cubic Ag1 Al6 Cu1 [Fm-3m] was studied in TM, where its volume equals 15 Å³/atom.
rhombohedral Be1 Cu1 Sb1 [R-3m] was studied in DFT (PBEsol), where its formation energy equals 0.1 eV/atom.
monoclinic Bi1 O3 Sc1 [Cc] was studied in DFT (PBEsol), where its lattice constant a equals 9.827 Å, its lattice constant b equals 5.782 Å, its lattice constant c equals 10.01 Å, its density equals 7.440 g/cm³, its mean distance to the nearest neighbour equals 2.103 Å and its β of the conventional cell equals 108.5 °.
Within HSE06 hybrid DFT, GeSi7C8 [P-4m2] is found to have a theoretical smallest direct gap of 2.216 eV.
Within rVV10, trigonal Pt1 S2 Se2 Ti1 [P-3m1] is found to have a formation energy of -0.9 eV/atom.
Within DFT (PBEsol), Ba2SrSb2AsP3 [Cm] is found to have a density of states within about 0.2 eV of the Fermi level of 0.228 states/eV per atom.
Zn4SeS3Br4 [P1] was studied in DFT (PBEsol), where its mean electron effective mass equals 0.38 m_e.
tetragonal Al1 Cs2 H5 [P4/mmm] was studied in DSH, where its theoretical band gap equals 4.7 eV.
rhombohedral Bi2 Ge1 Sn1 Te5 [R3m] (+2.4% strain along the [1-100] axis, no transverse cell relaxation) was studied in rVV10, where its lowest optical phonon at the zone centre (negative if imaginary) equals 19.98 cm⁻¹.
cubic Ag1 Hf1 Pd1 Sn1 [F-43m] was studied in DFT-LDA (remark: without LO-TO splitting), where its highest zone-center phonon frequency equals 149 cm-1.
Within DFT (PBEsol), trigonal Ge1 Si4 Sn1 [P3m1] is found to have an elastic constant C44 of 44.72 GPa, a Poisson's ratio (Hill average) of 0.231, a Vickers hardness (empirical estimate) of 7.580 GPa, a longitudinal speed of sound in a polycrystal of 6.213 km/s, a transverse speed of sound in a polycrystal of 3.675 km/s and an elastic Debye temperature of 428.6 K.
Within HSE06 hybrid DFT, monoclinic Br1 Cl3 Fr2 K2 [Pm] is found to have an energy of mixing from FrKCl2 and FrKBr2 in the R-3m structure of 3.292 meV/atom.